Ti2W in P-3m1, (0001) surface by r2SCAN meta-GGA => surface energy 2.33 J/m²
(21-30) Ta4PtZn2 surface in P6222, hexagonal by r2SCAN meta-GGA => surface energy 2.57 J/m²
(22-1) Lu2Hf2O7 surface in Cm, monoclinic by r2SCAN meta-GGA => surface energy 1.09 J/m²
(010) AcVO4 surface in P21/c, monoclinic by r2SCAN meta-GGA => surface energy 0.60 J/m²
(112) VW4 surface in I4/mmm, tetragonal by r2SCAN meta-GGA => surface energy 3.75 J/m²
(100) NiCd4 surface in Im-3m, cubic, spin polarization neglected by r2SCAN meta-GGA => surface energy 0.99 J/m²
(110) LiZn2AlO4 surface in Pmn21, orthorhombic by r2SCAN meta-GGA => surface energy 1.02 J/m²
(011) Tm3Ru surface in Pnma, orthorhombic by r2SCAN meta-GGA => surface energy 1.25 J/m²
IrInSi3P4 in P1, (01-1) surface by r2SCAN meta-GGA (remark: may be polar) => surface energy 1.25 J/m²
(010) CuCdGaS3 surface in Cm, monoclinic by r2SCAN meta-GGA => surface energy 0.44 J/m²
(001) Hg10GeTcSe4S8 surface in P1, triclinic by r2SCAN+rVV10 (remark: perhaps lowered by a distortion) => surface energy 0.35 J/m²
(100) ThTiO4 surface in I41/amd, tetragonal by r2SCAN meta-GGA => surface energy 0.77 J/m²